First-principles data

formula; symmetry; system; theory; remark; result; observed
SrSeO4; I41/a; -; HSE03; -; calculated minimum direct band gap 5.676 eV; -
monoclinic Ag2Au8Sc (100); C2/m; 14.3 Å slab; DFT-r2SCAN; -; E_surf 1.05 J/m^2; -
SiO2; C2/m; -; DFT-HSE06; -; formation energy per atom -2.92 eV/atom; SiO2 (α): formation enthalpy = -910.7 kJ/mol (single crystal, 298.15 K, calorimetry)
rhombohedral NiI3; R-3; -; DFT (LDA); doubtful: the cells may differ in a second way, such as a distortion that only some of them made, so their differences needn't come from the stated change; DOS within ~0.2 eV of EF 1.012 states/eV per atom; -
BaCaN4; C2; -; DFT-r2SCAN; -; DOS within ~0.4 eV of EF 0.470 states/eV per atom; -
hexagonal FeY6Sb2; P-62m; Sb-site Pb, site fraction 1/6; PBEsol+DMFT; -; "maximum dynamically screened moment of a d shell in the paramagnetic state 0.428 μB; maximum equal-time d-shell moment 1.921 μB"; -
cubic InCuAgHf (110); F-43m; 13.8 Å slab; DFT-PBEsol; doubtful: the cells may differ in a second way, such as a distortion that only some of them made, so their differences needn't come from the stated change; work function Φ 4.41 eV; -
tetragonal AlW4Nb5; P4/mmm; neutral Al on the W site (14-fold site), pure-element reservoirs, 40-atom supercell; optB86b-vdW; doubtful: it includes the strain energy of another functional's geometry; formation enthalpy 0.07 eV; -
rhombohedral Cu2V6Ti3Ta; R3m; -; DFT-PBEsol; -; cell volume per atom 14.1 Å³/atom; -
Ag4TeSeS4; Cm; -; DFT-r2SCAN; -; formation energy per atom -0.05 eV/atom; -
tetragonal SnNi3 (100); I4/mmm; 5.6 Å slab; r²SCAN+rVV10; -; work function Φ 4.69 eV; -
monoclinic Ti2Al2GeO9; C2/m; -; DFT-HSE06; -; formation energy per atom -2.64 eV/atom; -